First-principles data

Task: estimate the r2SCAN result for HfZrNiCu (Amm2).
Answer: ωp 3.21 eV, rms electron group velocity at EF 3.07 ×10⁵ m/s, ρλ 15.7 ×10⁻¹⁶ Ω m², min. plasma freq. 2.92 eV, maximum plasma energy ħω_p 3.69 eV and ρλ product along the best axis 13.1 ×10⁻¹⁶ Ω m²

Q: What does r2SCAN give for Sr2CaPt4In3 (P-4m2)?
A: The ωp is 4.16 eV, the rms electron group velocity at EF is 5.68 ×10⁵ m/s, the ρλ is 17.0 ×10⁻¹⁶ Ω m², the min. plasma freq. is 3.70 eV, the maximum plasma energy ħω_p is 4.37 eV and the ρλ product along the best axis is 15.4 ×10⁻¹⁶ Ω m².

Task: estimate the r2SCAN result for Sr3Sc2(SeO3)6 (R-3c).
Answer: electron band mass 6.20 mₑ

Q: What does HSE06 give for Sr2GdRuO6 (I4/m)?
A: The calculated bandgap energy is 2.34 eV.

Q: What does r2SCAN give for Ba7Ge3N2 (Cmmm)?
A: The volume is 31.6 A^3/atom.

Q: What does r2SCAN+rVV10 give for RbZnInCl6 (P-31c)?
A: The E_hull is 24 meV per atom, the atomisation energy per atom is 3.09 eV atom⁻¹ and the calculated density is 3.05 g/cm3.

Task: estimate the r2SCAN result for La3Pd2Cu4 (C2/m).
Answer: mean atoms-in-molecules (AIM) charge on La 1.50 e, mean atoms-in-molecules (AIM) charge on Pd -1.12 e and mean atoms-in-molecules (AIM) charge on Cu -0.57 e

Task: estimate the r2SCAN result for LaAu3Ga2 (C2/m).
Answer: density of states at the Fermi energy 0.43 per eV per atom

Task: estimate the HSE06 result for Li2Cr3PaN6 (C2/m).
Answer: calculated bandgap energy 0.07 eV

Q: What does r2SCAN+U+rVV10 give for K2Tl2MnCl6 (C2/m)?
A: The electron band mass is 1.70 mₑ.

Q: What does r2SCAN give for CsWSbO6 (Ima2)?
A: The modulus of rigidity is 80.2 GPa, the elastic modulus is 197 GPa, the ν is 0.23, the calculated density is 6.45 g/cm3, the hydrostatic bulk modulus is 120 GPa and the universal anisotropy index (5G_V/GR + KV/KR − 6) is 0.30.

Task: estimate the r2SCAN result for La5MgAg4 (P4/mmm).
Answer: Bader volume averaged over La sites 26.5 Å3, Bader volume averaged over Mg sites 28.1 Å3 and Bader volume averaged over Ag sites 31.1 Å3